The band of the bend of NH bonded to three Ga (the higher in wavenumber of 2 such; one mode per cell) at the reacting site before the step N-H* + HfCl4 → N-HfCl3* + HCl on GaN(10-10) slab with a single H adsorbed on every top-layer N and a single NH2 on every top-layer Ga (1.0 nm² supercell) was studied in rev-vdW-DF2, where its harmonic frequency equals 1025 cm⁻¹.

The band of the bend of OH bonded to Si (the highest in wavenumber of 3 such; one mode per cell) at the reacting site before the step O-H* + O-Hf(OH)3* → (O)2Hf(OH)2* + H2O (earlier: HfCl4 binds at O-H and loses Cl as HCl, then H2O replaces the grafted group's Cl with OH, releasing HCl (three times)) on amorphous SiO2 with 4.1 OH per nm² (1.5 nm² cell) was studied in PBEsol (remark: such values missed their lab check in r2SCAN+rVV10; one small patch, and a learned potential made the glass), where its harmonic frequency equals 1139 cm⁻¹.

Within PBEsol, the band of the bend of SiH bonded to three Ir (the higher in wavenumber of 2 such; one mode per cell) at the reacting site after the step SiH3* → SiH2* + H* (earlier: SiH4 dissociates at its bond to H) on bare Ir(111) (1.0 nm² cell) (remark: such values missed their lab check in r2SCAN+rVV10; one H had left the Si atom beforehand, which the equation doesn't show; the product may have lower forms) is found to have a harmonic frequency of 575 cm⁻¹.

Within r²SCAN+rVV10, the band of the O-H stretch of hydrogen-bonded OH bonded to two Hf (the higher in wavenumber of 2 such; one mode per cell) at the reacting site after the step O-H* + Si(nPr)Cl3 → O-Si(nPr)Cl2* + HCl on hydroxylated monoclinic HfO2(-111) slab carrying 2.3 bridging and 2.3 terminal OH groups per square nanometer (1.3 nm² supercell) (remark: such values missed their lab check in r2SCAN+rVV10; the product may have lower forms) is found to have a harmonic frequency of 3402 cm⁻¹ and an ω_harm (D in place of H) of 2479 cm⁻¹.

The band of the Si-O stretch of O bonded to Hf and Si (mixed with the Hf-O stretch of O bonded to Hf and Si; one mode per cell) at the reacting site after the step O-H* + HfCl4 → O-HfCl3* + HCl on β-Si3N4(0001) with 6.0 OH/nm² and 6.0 NH/nm² (1.5 nm² supercell) was studied in rev-vdW-DF2 (remark: such values missed their lab check in r2SCAN+rVV10; the product may have lower forms), where its harmonic frequency equals 979 cm⁻¹.

The band of the rock of CH3 bonded to Si (the highest in wavenumber of 3 such; 3 modes per cell) at the reacting site after the step O-H* + SiMe3(NMe2) → O-SiMe3* + HNMe2 on Si0.5Ge0.5(100), with OH on each dimer's Si and H on its Ge, on alternate sides of the row (1.2 nm² supercell) was studied in r²SCAN+rVV10 (remark: one random arrangement of the alloy; the product may have lower forms), where its ω_harm (intensity-weighted mean) equals 867 cm⁻¹ and its ω_harm (D in place of H) equals 744 cm⁻¹.

Within PBEsol at r²SCAN's lattice, a substitutional Zn impurity at the Ga site paired with H in an interstitial position in CuAu-type GaInAs2 (In and Ga in alternate (001) planes (the real alloy is mostly random), charge 0, Cs symmetry, local vibrational mode: the highest of 3, mainly a stretch of As-H) is found to have a harmonic wavenumber for a supercell of 64 lattice sites with single-k-point sampling of 1988 cm⁻¹.

Within rev-vdW-DF2, the band of the Al-O stretch of OH bonded to two Al (3 modes per cell) at the reacting site after the step O-H* + HfBr4 → O-HfBr3* + HBr on hydroxylated α-Al2O3(0001) slab bearing 15.3 bridging OH per square nanometer of surface (1.4 nm² supercell) (remark: such values missed their lab check in r2SCAN+rVV10; the product may have lower forms; less sure, as it couples to atoms that were held) is found to have an ω_harm (intensity-weighted mean) of 686 cm⁻¹.

The band of the antisymmetric Rh-C stretch of C bonded to O and three Rh (mixed with the skeletal bend at C bonded to O and three Rh; one mode per cell) at the reacting site after the step Ni(CO)4 → Ni(CO)3* + CO* on bare (111)-oriented Rh (1.0 nm² supercell) was studied in rev-vdW-DF2 (remark: such values missed their lab check in r2SCAN+rVV10; the product may have lower forms), where its harmonic frequency equals 303 cm⁻¹.

Within r²SCAN+rVV10, the band of the scissor of SiH2 bonded to Cl and Si (one mode per cell) at the reacting site after the step SiH2Cl2(g) → SiH2Cl* + Cl* (at two neighbouring top atoms (bare Si and bare Si)) on otherwise H-covered Si(111) (1.2 nm² cell) (remark: the product may have lower forms) is found to have a harmonic frequency of 928 cm⁻¹ and an ω_harm (D in place of H) of 671 cm⁻¹.

Hf on Al's site next to Si on Al's site in wurtzite AlN (P63mc) (charge 0, C1 symmetry, local vibrational mode: the only one, mostly of atoms other than the defect's Si, in a phonon gap) was studied in r²SCAN (remark: its lab check passed, but had no case like this), where its harmonic vibrational frequency equals 599 cm⁻¹ and its wavenumber ν̃ in the harmonic approximation (Si-30 replacing Si-28 on the defect's Si site) equals 598 cm⁻¹.

A substitutional O impurity at the P site paired with H in an interstitial position in indium phosphide (charge +2, Cs symmetry, local vibrational mode: the 5th highest of 5, in a phonon gap) was studied in r²SCAN (remark: its lab check passed, but had no case like this; the structure may be metastable in r2SCAN), where its harmonic vibrational frequency equals 185 cm⁻¹.

The band of the O-H stretch of OH bonded to two Zr (one mode per cell) at the reacting site after the step O-H* + HfCl4 → O-HfCl3* + HCl on ZrO2(-111) (monoclinic, hydroxylated, 4.5 bridging OH/nm²) (1.3 nm² supercell) was studied in r²SCAN+rVV10 (remark: such values missed their lab check in r2SCAN+rVV10; the product may have lower forms), where its harmonic frequency equals 3711 cm⁻¹, its band position with Morse anharmonic correction equals 3520 cm⁻¹ and its ω_harm (D in place of H) equals 2701 cm⁻¹.

Within rev-vdW-DF2, the band of the antisymmetric C-H stretch of CH3 bonded to Al and Mo (one mode per cell) at the reacting site after the step AlHMe2 → AlMe2* + H* on bare (110)-oriented Mo (1.1 nm² supercell) (remark: such values missed their lab check in r2SCAN+rVV10; the product may have lower forms) is found to have a harmonic frequency of 3002 cm⁻¹.

Within r²SCAN, a substitutional N impurity at the P site paired with a substitutional Zn impurity at the Ga site in gallium phosphide (charge -1, C3v symmetry, local vibrational mode: the highest of 2, 2-fold degenerate) is found to have a harmonic vibrational frequency of 522 cm⁻¹, a harmonic wavenumber for a supercell of 64 lattice sites with single-k-point sampling of 523 cm⁻¹ and a ν̃_harm (¹⁴N → ¹⁵N at the defect's N) of 506 cm⁻¹.

A substitutional N impurity at the As site paired with a substitutional Te impurity at the As site in gallium arsenide (charge +1, Cs symmetry, local vibrational mode: the 3rd highest of 3) was studied in PBEsol at r²SCAN's lattice, where its harmonic wavenumber for a supercell of 64 lattice sites with single-k-point sampling equals 424 cm⁻¹.